Ta2NbMoB4 [Amm2] was studied in BEEF-vdW, where its reflectance at 589 nm equals 53.39 %, its n at 589 nm equals 3.151, its extinction coefficient k at 589 nm equals 3.132, its n at 193 nm equals 1.955 and its extinction coefficient k at 193 nm equals 2.486.
The (11-20) facet of MgZn2N2 [P-3m1, No. 164] (9.9 Å thin film) was studied in r2SCAN+D3(BJ), where its theoretical band gap equals 0.81 eV.
Within HSE06+D3(BJ), Te_S (site 3 of 5) in Hf2Sn2S5Se3 [Pm, No. 6] (doped with 10% tellurium) is found to have a theoretical widest band gap in the vicinity of the Fermi level of 0.761 eV and a theoretical gap between the highest occupied and lowest unoccupied levels of 0.761 eV.
Ti2Nb3N5 [I4/mmm, No. 139] was studied in DFT-HSE06 (remark: doubtful: it includes the strain energy of another functional's geometry), where its formation enthalpy equals -1.36 eV atom⁻¹.
ZrFeP [Pnma] was studied in MACE-MPA-0 (machine-learned potential), where its shear modulus (VRH average) equals 95.24 GPa, its VRH Young's modulus equals 244.3 GPa, its VRH Poisson's ratio equals 0.282, its polycrystalline longitudinal sound velocity equals 6.665 km/s, its vt (polycrystal) equals 3.670 km/s and its Debye temperature from elastic constants equals 506.0 K.
A neutral Ru-on-Zn antisite in VRu2Zn [Fm-3m] (32-atom cell) was studied in DFT-r2SCAN, where its N(E) within ~0.4 eV of EF equals 0.663 states/eV per atom, its near-EF spin polarization equals -0.63 %, its total magnetization of the cell equals 2.854 Bohr magnetons and its highest spin moment of any atom equals 1.239 Bohr magnetons.
A neutral Al vacancy (site 2 of 3) in Sr2Pt3NiAl4 [P-4m2] (30-atom cell, from the pure elements) was studied in DFT-PBEsol, where its E_f equals 2.21 eV.
Within PET-OMAD-S (machine-learned potential), RbCdBiBr2Cl4 [C2] is found to have a formation enthalpy of -1.25 eV atom⁻¹.
LaPbSbO6 [P312, No. 149] was studied in DFT-PBEsol, where its electron effective mass m* equals 0.49 m_0.
A neutral S vacancy (site 2 of 5) in Hf4S5Se2Te [Cm] (24-atom cell) was studied in rVV10, where its N(E) within ~0.4 eV of EF equals 0.342 states/eV per atom.
Within DFT-r2SCAN, O_i^{0} in Ba2LaTaO6 [R-3, No. 148] (30-atom cell, μi = μi(pure element)) is found to have an E_f of 0.68 eV.
The (101) surface of Mg2PdSn2 [I41/amd] (9.1 Å film) was studied in r2SCAN+rVV10 (remark: doubtful: it includes the strain energy of another functional's geometry), where its surface energy per unit area equals 0.81 J/m^2.
Sn_Se in 2H-zinc selenide (1/18 substitution) was studied in DFT-r2SCAN, where its energy of substitution equals 4.09 eV.
Within HSE12s, the (101) facet of Sc2HfIn3 [P4/mmm, No. 123] (12.2 Å thin film) is found to have a theoretical band gap of 0.00 eV.
Within HISS, the (100) facet of Cd5OS4 [I-4m2, No. 119] (4.1 Å thin film) (remark: doubtful: the cells may differ in a second way, such as a distortion that only some of them made, so their differences needn't come from the stated change) is found to have a VBM depth below vacuum of 6.54 eV.
Within WC, the (110) facet of TaCu2Al [P4mm, No. 99] (8.0 Å thin film) is found to have a theoretical band gap of 0.00 eV.
Within r2SCAN+D3(BJ), Ba_i^{0} in BaRhBiO6 [P312, No. 149] (27-atom cell, μi = μi(pure element)) is found to have an E_f of -4.71 eV.
N_i^{0} in Hf6O [P-31m, No. 162] (28-atom supercell) was studied in DFT-r2SCAN, where its N(E) within ~0.4 eV of EF equals 0.537 states/eV per atom.
Within SCAN+rVV10, the (100) surface of MgHgTe2 [Pmn21] (9.2 Å film) (remark: doubtful: it includes the strain energy of another functional's geometry) is found to have a surface energy per unit area of 0.33 J/m^2.
Within DFT-r2SCAN, a neutral Zn vacancy (site 2 of 5) in MgCd2Zn5O8 [Pm] (32-atom cell) is found to have an average nearest-neighbor outward relaxation at the defect site of 0.202 Å and a maximum host-atom displacement of 0.242 Å.
Lu substituting for Sc in Sc2Pt5Ge [Pbam] (1 in 8) was studied in DFT-HSE06 (remark: doubtful: the cells may differ in a second way, such as a distortion that only some of them made, so their differences needn't come from the stated change), where its N(E) within ~0.4 eV of EF equals 0.410 states/eV per atom.
The (100) facet of Cu2InAlSe4 [I-42m, No. 121] (5.7 Å thin film) was studied in vdW-DF2 (remark: doubtful: it includes the strain energy of another functional's geometry), where its surface energy per unit area equals 0.44 J/m^2.
Within M11, NaAlSe2 [I-42d, No. 122] is found to have a theoretical widest band gap in the vicinity of the Fermi level of 8.228 eV and a theoretical gap between the highest occupied and lowest unoccupied levels of 8.228 eV.
Within DFT-HSE06, Cr4SnS8 [F-43m, No. 216] (remark: doubtful) is found to have a theoretical band gap of 0.39 eV.